Simulation summary

* Mg3CaGe8O20 (Pm, monoclinic): r²SCAN lowest photon energy hν with α ≥ 10 μm⁻¹ 5.111 eV, reflectivity R(λ = 589 nm) 9.713 %, n at 589 nm 1.905, extinction coefficient κ (λ = 589 nm) 0.000, n at 193 nm 2.101, extinction coefficient κ (λ = 193 nm) 0.394
* BiSrCs (P4/nmm, tetragonal): r²SCAN lowest photon energy hν with α ≥ 10 μm⁻¹ 2.096 eV, reflectivity R(λ = 589 nm) 30.17 %, n at 589 nm 3.362, extinction coefficient κ (λ = 589 nm) 0.480, n at 193 nm 0.971, extinction coefficient κ (λ = 193 nm) 0.951
* Bi2LaO4Cl (P4/mmm, tetragonal), +1% biaxial strain in the (001) plane: r²SCAN lowest photon energy hν with α ≥ 10 μm⁻¹ 3.722 eV, reflectivity R(λ = 589 nm) 18.02 %, n at 589 nm 2.474, extinction coefficient κ (λ = 589 nm) 0.050, n at 193 nm 2.443, extinction coefficient κ (λ = 193 nm) 1.839
* M'-TaLuO4, -1.5% biaxial strain in the (010) plane: PBEsol lowest photon energy hν with α ≥ 10 μm⁻¹ 4.541 eV, reflectivity R(λ = 589 nm) 16.34 %, n at 589 nm 2.357, extinction coefficient κ (λ = 589 nm) 0.000, n at 193 nm 2.412, extinction coefficient κ (λ = 193 nm) 1.098
* montroydite (HgO) (Pnma), -1.6% uniaxial strain along [010]: HSE06+D3(BJ) lowest photon energy hν with α ≥ 10 μm⁻¹ 3.511 eV, reflectivity R(λ = 589 nm) 17.97 %, n at 589 nm 2.471, extinction coefficient κ (λ = 589 nm) 0.000, n at 193 nm 2.184, extinction coefficient κ (λ = 193 nm) 1.294; vs measured: unstrained HgO (montroydite, orthorhombic, Pnma): refractive index 2.5 (at 589 nm, single value)
* ZnCu2SiS4 (Pmn21, orthorhombic), -0.75% uniaxial strain along [001]: r²SCAN lowest photon energy hν with α ≥ 10 μm⁻¹ 3.218 eV, reflectivity R(λ = 589 nm) 23.47 %, n at 589 nm 2.879, extinction coefficient κ (λ = 589 nm) 0.044, n at 193 nm 2.540, extinction coefficient κ (λ = 193 nm) 1.542
* SnGa2MgO6 (P-3m1, trigonal): TASK lowest photon energy hν with α ≥ 10 μm⁻¹ 5.795 eV, reflectivity R(λ = 589 nm) 7.663 %, n at 589 nm 1.765, extinction coefficient κ (λ = 589 nm) 0.015, n at 193 nm 1.942, extinction coefficient κ (λ = 193 nm) 0.311
* Si2PN3 (P21, monoclinic): HSE06 lowest photon energy hν with α ≥ 10 μm⁻¹ 3.837 eV, reflectivity R(λ = 589 nm) 20.23 %, n at 589 nm 2.635, extinction coefficient κ (λ = 589 nm) 0.000, n at 193 nm 3.024, extinction coefficient κ (λ = 193 nm) 1.359
* MgPbP2 (I-42d), +1.6% uniaxial strain along [001]: HSE06 lowest photon energy hν with α ≥ 10 μm⁻¹ 2.005 eV, reflectivity R(λ = 589 nm) 37.39 %, n at 589 nm 4.012, extinction coefficient κ (λ = 589 nm) 0.714, n at 193 nm 1.774, extinction coefficient κ (λ = 193 nm) 2.394
* spinel Ni2GeO4, at 7.5 GPa: r²SCAN lowest photon energy hν with α ≥ 10 μm⁻¹ 2.846 eV, reflectivity R(λ = 589 nm) 15.38 %, n at 589 nm 2.290, extinction coefficient κ (λ = 589 nm) 0.000, extinction coefficient κ (λ = 193 nm) 0.738
* CaBi2HfO6 (R3), at 8 GPa: HSE06 lowest photon energy hν with α ≥ 10 μm⁻¹ 4.421 eV, reflectivity R(λ = 589 nm) 14.50 %, n at 589 nm 2.230, extinction coefficient κ (λ = 589 nm) 0.000, n at 193 nm 2.824, extinction coefficient κ (λ = 193 nm) 0.853
* β-GaAgO2: HSEsol lowest photon energy hν with α ≥ 10 μm⁻¹ 3.548 eV, reflectivity R(λ = 589 nm) 13.80 %, n at 589 nm 2.118, extinction coefficient κ (λ = 589 nm) 0.328, n at 193 nm 1.992, extinction coefficient κ (λ = 193 nm) 0.551
* InSiTe3 (P-31m, trigonal), +1.5% shear strain between [11-20] and [1-100]: r²SCAN+D3(BJ) lowest photon energy hν with α ≥ 10 μm⁻¹ 1.591 eV, reflectivity R(λ = 589 nm) 37.46 %, n at 589 nm 3.936, extinction coefficient κ (λ = 589 nm) 0.900, n at 193 nm 1.359, extinction coefficient κ (λ = 193 nm) 2.605
* cubic double perovskite TaAlSr2O6, +1.5% biaxial strain in the (110) plane: mBJ lowest photon energy hν with α ≥ 10 μm⁻¹ 5.562 eV, reflectivity R(λ = 589 nm) 10.43 %, n at 589 nm 1.954, extinction coefficient κ (λ = 589 nm) 0.000, n at 193 nm 1.954, extinction coefficient κ (λ = 193 nm) 1.359
* CaAg2SiS4 (Pmn21, orthorhombic): SCAN lowest photon energy hν with α ≥ 10 μm⁻¹ 3.470 eV, reflectivity R(λ = 589 nm) 18.59 %, n at 589 nm 2.516, extinction coefficient κ (λ = 589 nm) 0.000, n at 193 nm 2.078, extinction coefficient κ (λ = 193 nm) 1.388
* CdLi4N2 (C2/m, monoclinic), -1.2% biaxial strain in the (0001) plane: r²SCAN+D4 lowest photon energy hν with α ≥ 10 μm⁻¹ 2.239 eV, reflectivity R(λ = 589 nm) 28.57 %, n at 589 nm 3.276, n at 193 nm 1.363, extinction coefficient κ (λ = 193 nm) 1.151
* In3Al2P3Sb2 (Imm2): PBEsol lowest photon energy hν with α ≥ 10 μm⁻¹ 1.909 eV, reflectivity R(λ = 589 nm) 39.65 %, n at 589 nm 4.274, extinction coefficient κ (λ = 589 nm) 0.716, n at 193 nm 1.000, extinction coefficient κ (λ = 193 nm) 2.322
* ZnBe3S3Te (Pm, monoclinic): PBEsol lowest photon energy hν with α ≥ 10 μm⁻¹ 3.532 eV, reflectivity R(λ = 589 nm) 22.86 %, n at 589 nm 2.831, extinction coefficient κ (λ = 589 nm) 0.047, n at 193 nm 2.601, extinction coefficient κ (λ = 193 nm) 2.621
* 8H-SiC, +3.6% shear strain between [11-20] and [1-100]: r²SCAN lowest photon energy hν with α ≥ 10 μm⁻¹ 5.073 eV, reflectivity R(λ = 589 nm) 20.43 %, n at 589 nm 2.649, extinction coefficient κ (λ = 589 nm) 0.000, n at 193 nm 4.015, extinction coefficient κ (λ = 193 nm) 1.115; vs measured: unstrained SiC (moissanite, P63mc): refractive index 2.67
* Hf2Cu4Se5S (Pm, monoclinic): HSEsol lowest photon energy hν with α ≥ 10 μm⁻¹ 1.947 eV, reflectivity R(λ = 589 nm) 33.21 %, n at 589 nm 3.651, extinction coefficient κ (λ = 589 nm) 0.485, n at 193 nm 2.200, extinction coefficient κ (λ = 193 nm) 1.628
* CBrN (I4mm, tetragonal), at 2 GPa: r²SCAN lowest photon energy hν with α ≥ 10 μm⁻¹ 6.174 eV, reflectivity R(λ = 589 nm) 7.808 %, n at 589 nm 1.776, extinction coefficient κ (λ = 589 nm) 0.000, n at 193 nm 3.243, extinction coefficient κ (λ = 193 nm) 0.802
* CuCN (P6mm, hexagonal): rev-vdW-DF2 lowest photon energy hν with α ≥ 10 μm⁻¹ 2.073 eV, reflectivity R(λ = 589 nm) 24.06 %, n at 589 nm 2.824, extinction coefficient κ (λ = 589 nm) 0.501, n at 193 nm 1.588, extinction coefficient κ (λ = 193 nm) 1.041; vs measured: CuCN (phase not stated): refractive index 1.8 (at 589 nm, middle principal value)
* ZnHgV2O7 (C2), C2 order with 33% unlike pairs: r²SCAN lowest photon energy hν with α ≥ 10 μm⁻¹ 2.900 eV, reflectivity R(λ = 589 nm) 19.03 %, n at 589 nm 2.547, extinction coefficient κ (λ = 589 nm) 0.000, n at 193 nm 1.913, extinction coefficient κ (λ = 193 nm) 1.372
* Ca2Si3O8 (C2/m, monoclinic), +1% biaxial strain in the (001) plane, other dimensions held: B3PW91 lowest photon energy hν with α ≥ 10 μm⁻¹ 8.000 eV, reflectivity R(λ = 589 nm) 6.702 %, n at 589 nm 1.699, extinction coefficient κ (λ = 589 nm) 0.000, n at 193 nm 1.869, extinction coefficient κ (λ = 193 nm) 0.000
* Rb2Ag2HfSe4 (C222): revTPSS lowest photon energy hν with α ≥ 10 μm⁻¹ 2.923 eV, reflectivity R(λ = 589 nm) 20.63 %, n at 589 nm 2.665, extinction coefficient κ (λ = 589 nm) 0.012, n at 193 nm 2.053, extinction coefficient κ (λ = 193 nm) 1.338
* BaGeAs2O8 (C2/m), +1.6% biaxial strain in the (001) plane: r²SCAN lowest photon energy hν with α ≥ 10 μm⁻¹ 5.009 eV, reflectivity R(λ = 589 nm) 8.637 %, n at 589 nm 1.832, extinction coefficient κ (λ = 589 nm) 0.000, n at 193 nm 2.096, extinction coefficient κ (λ = 193 nm) 0.461
* TaLi7O6 (R3, rhombohedral), +0.75% shear strain between [0001] and [11-20]: r²SCAN lowest photon energy hν with α ≥ 10 μm⁻¹ 5.269 eV, reflectivity R(λ = 589 nm) 9.473 %, n at 589 nm 1.889, extinction coefficient κ (λ = 589 nm) 0.000, n at 193 nm 1.817, extinction coefficient κ (λ = 193 nm) 1.177
* SnAl2MgO6 (P-3m1, trigonal), at 3 GPa: r²SCANh lowest photon energy hν with α ≥ 10 μm⁻¹ 6.320 eV, reflectivity R(λ = 589 nm) 7.831 %, n at 589 nm 1.776, extinction coefficient κ (λ = 589 nm) 0.044, n at 193 nm 1.960, extinction coefficient κ (λ = 193 nm) 0.168
* PbBF5 (Pmn21), on the lattice of BaBF5: PBEsol lowest photon energy hν with α ≥ 10 μm⁻¹ 5.447 eV, reflectivity R(λ = 589 nm) 6.719 %, n at 589 nm 1.700, extinction coefficient κ (λ = 589 nm) 0.000, n at 193 nm 1.955, extinction coefficient κ (λ = 193 nm) 0.594
* ReCaF6 (R-3, rhombohedral), -0.8% uniaxial strain along [0001]: B1WC (remark: doubtful: the cell may not be fully relaxed) lowest photon energy hν with α ≥ 10 μm⁻¹ 7.609 eV, reflectivity R(λ = 589 nm) 3.218 %, n at 589 nm 1.437, n at 193 nm 1.582, extinction coefficient κ (λ = 193 nm) 0.002
* SnHf2S4Se2 (P3m1, trigonal), +1.5% biaxial strain in the (0001) plane: r²SCAN+D3(BJ) lowest photon energy hν with α ≥ 10 μm⁻¹ 2.188 eV, reflectivity R(λ = 589 nm) 32.79 %, n at 589 nm 3.647, extinction coefficient κ (λ = 589 nm) 0.330, n at 193 nm 2.448, extinction coefficient κ (λ = 193 nm) 1.867
* CH6N3O4Re (P-1, triclinic), at 2 GPa: rVV10 lowest photon energy hν with α ≥ 10 μm⁻¹ 3.991 eV, reflectivity R(λ = 589 nm) 12.86 %, n at 589 nm 2.118, extinction coefficient κ (λ = 589 nm) 0.000, n at 193 nm 1.843, extinction coefficient κ (λ = 193 nm) 1.079